{"formula": "TiSnS₂Se₂", "sg": "Pm", "case": "freestanding sheet, 1 monolayer", "xc": "LDA", "remark": "doubtful: it includes the strain energy of another functional's geometry", "cleavage energy [J m-2]": 0.28}
{"formula": "cubic cadmium difluoride (111)", "case": "15.9 Å slab", "xc": "PBEsol+D3(BJ)", "electron affinity χ [eV]": 5.46, "measured": "CdF2 (fluorite, Fm-3m): electron affinity = 4 eV (single crystal, photoemission yield)"}
{"formula": "Bi₄Sb₄SeS₅Te₆", "sg": "Pm", "xc": "PET-OMAD-S+D3(BJ) (machine-learned potential)", "volume per atom [Å³ per atom]": 26.9}
{"formula": "WTi₃C₄ (112̄0)", "sg": "R3̄m", "case": "7.7 Å slab", "xc": "PBE", "work function φ [eV]": 4.02}
{"formula": "GaB₃SbP₃", "sg": "R3m", "xc": "MACE-MPA-0 (machine-learned potential)", "bulk modulus B_0 [GPa]": 109}
{"formula": "GeSi₂O₆", "sg": "C2", "xc": "r2SCAN", "a [angstrom]": 8.644, "lattice parameter b [angstrom]": 4.899, "lattice parameter c [angstrom]": 5.488, "β (conventional cell) [degrees]": 90.53}
{"formula": "Ruddlesden–Popper dipotassium nickel tetrafluoride", "xc": "AM05", "calculated ε(lowest unoccupied) − ε(highest occupied) [eV]": 1.138}
{"formula": "Nb₅CN₄", "sg": "I4/m", "xc": "PET-OMat-S (machine-learned potential)", "heat of formation [eV per atom]": -0.88}
{"formula": "ScGa2AlO6", "sg": "R3", "case": "Sn substituting for Ga (site 2 of 2), 1 in 8", "xc": "r2SCAN", "remark": "doubtful: it includes the strain energy of another functional's geometry", "ΔE_sub [eV]": 3.41}
{"formula": "Al₂CS (112̄0)", "sg": "P3m1", "case": "5.2 Å slab", "xc": "PBEsol", "electron affinity χ [eV]": 3.79}
{"formula": "cubic rubidium tetrahydridoborate (001)", "sg": "F4̄3m", "case": "7.0 Å slab", "xc": "PBE+D3", "remark": "doubtful: it includes the strain energy of another functional's geometry", "γ_surf [J m-2]": 0.17}
{"formula": "TiMoN₂", "sg": "C2/m", "case": "vanadium at the Mo position (site 3 of 3), 1 out of 8", "xc": "PBEsol", "ΔE_sub [eV]": -1.03}
{"formula": "AlN", "sg": "F-43m", "case": "(110) surface, 9.3 Å film", "xc": "PBEsol+D3", "E_vac − E_VBM [eV]": 5.72, "measured": "AlN (P63mc): ionisation energy = 9.5 eV (air-exposed epitaxial film, unchanged after sputter and anneal, synchrotron ARUPS)"}
{"formula": "brucite MgH2O2", "sg": "P-3m1", "case": "sheet, 2 layers", "xc": "PBEsol+D3", "electron affinity χ [eV]": 0.32}
{"formula": "Ga₂Al₂As₃P", "sg": "Pm", "xc": "LDA", "calculated maximum bandgap in the neighbourhood of the Fermi energy [eV]": 0.951, "calculated ε(lowest unoccupied) − ε(highest occupied) [eV]": 0.951}
{"formula": "Sn₃V₂O₈", "sg": "C2", "case": "freestanding sheet, 1 monolayer", "xc": "rev-vdW-DF2", "harmonic mean of the directional hole effective masses [m₀]": 1.440}
{"formula": "MoSiO₄ (100)", "sg": "Cmmm", "case": "9.5 Å slab", "xc": "PBE", "calculated band gap [eV]": 0.00}
{"formula": "InGa₂Al₂PAs₄", "sg": "Cm", "xc": "GFN1-xTB (tight binding)", "bulk modulus B_0 [GPa]": 62}
{"formula": "Ge7Si3", "sg": "Cm", "case": "As substituting for Si (site 1 of 3), 1 in 9", "xc": "PBEsol", "a [angstrom]": 6.907, "lattice parameter b [angstrom]": 3.988, "lattice parameter c [angstrom]": 16.34, "doped-site bond distance d_avg, averaged over the 4 nearest neighbours [angstrom]": 2.514, "volume change per atom [%]": 1.185}
{"formula": "HfZr₂N₃", "sg": "P2₁/m", "case": "neutral Zr on the Hf site, calculated in a cell of 24 atoms", "xc": "PBEsol", "electronic DOS in a window of about ±0.4 eV centered on the Fermi energy [states/eV per atom]": 0.315}
{"formula": "WMoS₃Te", "sg": "P3m1", "case": "P at the S position (site 5 of 6), 1 out of 18", "xc": "PBE+D3(BJ)", "calculated ε(lowest unoccupied) − ε(highest occupied) [eV]": 0.000}
{"formula": "HfSnZr2O8", "case": "sheet", "xc": "r2SCAN", "remark": "doubtful: it includes the strain energy of another functional's geometry", "heat of formation [eV per atom]": -3.04}
{"formula": "BaMn₂P₂", "sg": "I4/mmm", "case": "Se at the P position, 1 out of 10", "xc": "HSE06", "net spin magnetic moment per cell [μ_B]": 29.61, "maximum spin magnetic moment on a single atom [μ_B]": 3.292}
{"formula": "TiAlO3", "sg": "R-3", "case": "(11-20) surface, 9.9 Å film", "xc": "PBE", "maximum spin magnetic moment on a single atom [μ_B]": 0.830}